Simulation summary

Formula, Case, Functional, Sn–O(leaving group) Wiberg bond index, IAO charge on the central Sn atom [e], q_IAO(leaving O) [e]
transition state in the aqueous cleavage of the Sn-O bond of Sn(OH)3-OSn(OH)3 (a cluster model of SnO2) by water, "2 further explicit waters, in pure water, hydrolysis; at this point: Sn-O breaks", ωB97M-V/SMD//B3LYP-D4, 0.03, 1.98, -0.92
"second transition state in the aqueous cleavage of the Sn-O bond of Sn(OH)3-OZn(OH)(H2O)2 (a cluster model of an oxide of In, Ga, Zn or Sn, such as IGZO or ITO) by HF2⁻", "3 further explicit waters, etchant at 1 mol/L, a path on which the metal first binds the new group; at this point: H transfer", ωB97M-V/SMD//B3LYP-D4, 0.27, 1.97, -0.83